Task: estimate the r²SCAN result for CaGe₃Mn (P6₃/mmc).
Answer: formation energy -0.34 eV/atom

Task: estimate the r²SCAN+U result for NpO₆PaV (P3̄1c).
Answer: site moments (Pa) 0.05 μB, site moments (Np) 2.70 μB and site moments (V) 1.49 μB

Q: What does r²SCAN give for ruthenium-99 Mössbauer spectra of B₄MgRu (Pbam)?
A: The isomer shift against Ru metal (Ru) is -0.18 mm/s, the quadrupole coupling (Ru) is -0.09 mm/s, the field gradient Vzz (Ru) is -1.20 ×10²¹ V/m² and the field gradient's asymmetry (Ru) is 0.54.

Task: estimate the r²SCAN+rVV10 result for tetragonal copper iodide.
Answer: field gradient Vzz (Cu) -0.83 ×10²¹ V/m², field gradient's asymmetry (Cu) 0.00, quadrupole coupling size (Cu) 4.44 MHz, highest NQR line (Cu) 2.22 MHz, field gradient Vzz (I) 13.9 ×10²¹ V/m² and field gradient's asymmetry (I) 0.00

Q: What does r²SCAN give for Ba₂O₁₈Ru₄Ti₃ (P2₁/c)?
A: The mean Bader charge (Ba) is 1.69 e, the mean Bader charge (Ti) is 2.33 e, the mean Bader charge (Ru) is 2.14 e and the mean Bader charge (O) is -1.05 e.

Task: estimate the r²SCAN result for Ag₂OsSc₈ (C2/m).
Answer: interband ε2 (3 eV) 13 and interband ε2 (5 eV) 5.2

Q: What does r²SCAN give for Cu₄P₃Y (P4/nmm)?
A: The reflectance (450 nm) is 49 %, the reflectance (550 nm) is 49 %, the reflectance (633 nm) is 47 % and the reflectance (650 nm) is 47 %.

Q: What does r²SCAN give for BiMgRh₂ (I4/mmm)?
A: The mean Bader charge (Mg) is 1.61 e, the mean Bader charge (Rh) is -0.92 e and the mean Bader charge (Bi) is 0.23 e.